Crystal	Symmetry	Case	Theory	Remark	Result	experiment
AuCa2Sr	P4mm	Au_Ca (q = 0) defect (next to 4 Au, 8 Ca and 1 Sr), 32-atom cell, from the pure elements	PBEsol	doubtful: a reported test of magnetic order or of stability may not show what is said of it	formation energy -0.09 eV	-
CoCl3	C2/m	two-dimensional crystal, 1 layer	HLE17	-	CBM depth below vacuum 7.27 eV	-
AlCoBe4	F-43m	Ni_Co defect, 1 in 8	PBEsol	doubtful: the moment doesn't fit the electron count, so bands are partly filled on this k-mesh	M_tot per cell 0.551 Bohr magnetons; largest atomic spin magnetic moment 0.071 Bohr magnetons	-
HfPt2NiSi4	Pm	-	PBEsol	-	length of lattice vector a 5.426 Å; lattice constant b 3.717 Å; unit-cell parameter c 5.836 Å	-
MgBaS2(001)	Pnma	6.9 Å film	HSE06	-	CBM depth below vacuum 3.22 eV	-
Ni2PdPtFe2(101)	P4/mmm	7.7 Å film	MACE-MPA-0 (machine-learned potential)	-	γ_surf 2.00 J m-2	-
In3AgP2Se2	P-4m2	Si_P defect, 1 in 8	r2SCAN	-	length of lattice vector a 4.194 Å; unit-cell parameter c 12.27 Å; mean distance between the dopant and its 4 nearest neighbours 2.555 Å; per-atom volume change ΔV/V_0 0.282 %	-
FePt2Ga	I4/mmm	-	r2SCAN	-	length of lattice vector a 3.926 Å; unit-cell parameter c 7.398 Å	-
Hf2IrAl8	P4/mmm	neutral Al-on-Hf antisite, 33-atom cell	PBEsol	-	D(E) averaged from about 0.4 eV below to about 0.4 eV above E_F 0.369 states/eV per atom	-
MnFe3Co	Imm2	(100) surface, 6.0 Å film	SCAN+rVV10	doubtful	work function Φ 4.13 eV	-
Sr3SiO5	P4/ncc	In_Si defect, 1 in 4	HSE06	doubtful: the cell isn't fully relaxed	calculated largest E_g near the Fermi energy 4.393 eV; calculated E_LUMO − E_HOMO 0.000 eV; M_tot per cell 1 Bohr magnetons; largest atomic spin magnetic moment 0.384 Bohr magnetons	-
Lu12AsPS8	Amm2	-	HSE06	-	atomic volume 20.6 A^3/atom	-
ZnAu2Mg	Immm	-	r2SCAN	-	atomic volume 16.4 A^3/atom	-
InMg7	Fm-3m	V_In (q = 0) defect, 64-atom cell	HSE12	doubtful	D(E) averaged from about 0.4 eV below to about 0.4 eV above E_F 0.331 states/eV per atom	-
RuRh3	P4/mmm	(110) surface, 7.5 Å film	r2SCAN	-	D(E) averaged from about 0.2 eV below to about 0.2 eV above E_F 1.583 states/eV per atom	-
Au5Zn2Ga2	C2/m	(110) surface, 7.8 Å film	PBEsol	-	D(E) averaged from about 0.2 eV below to about 0.2 eV above E_F 0.324 states/eV per atom	-
Bi2SnHg(110)	Fm-3m	13.5 Å film	r2SCAN+SOC	doubtful	D(E) averaged from about 0.2 eV below to about 0.2 eV above E_F 0.444 states/eV per atom	-
TiFeCuAl	F-43m	(110) surface, 8.3 Å film	rMS-RPBEl	-	D(E) averaged from about 0.2 eV below to about 0.2 eV above E_F 0.592 states/eV per atom; spin polarization P close to the Fermi level -5.44 %; largest atomic spin magnetic moment 1.549 Bohr magnetons	-
BaB6	Pm-3m	-	PET-OMat-S (machine-learned potential)	-	formation energy per atom -0.40 eV atom⁻¹	formation enthalpy = -79.6 kcal/mol (298 K)
CaAgGe2	-	(010) film, about 8 Å thick (on the ordered crystal's own axes), with Cd for the outermost Ag	r2SCAN	-	D(E) averaged from about 0.2 eV below to about 0.2 eV above E_F 0.282 states/eV per atom	-
Mg2C3	Pnnm	(001) surface, 3.7 Å film	AM05	-	CBM depth below vacuum 1.81 eV	-
Na6OTe2	P-3m1	Cu_i (q = 0) defect, 27-atom cell	HSE06	doubtful: the moment doesn't fit the electron count, so bands are partly filled on this k-mesh	calculated largest E_g near the Fermi energy 1.752 eV; calculated E_LUMO − E_HOMO 0.000 eV; M_tot per cell 0.750 Bohr magnetons; largest atomic spin magnetic moment 0.036 Bohr magnetons	-
WSnPtS6	C2	-	PBE0	-	calculated band gap 1.24 eV	-
GeRhTe3	-	Ge_Te (q = 0) defect in a sheet, 30-atom cell	HSEsol	-	calculated largest E_g near the Fermi energy 0.798 eV; calculated E_LUMO − E_HOMO 0.798 eV	-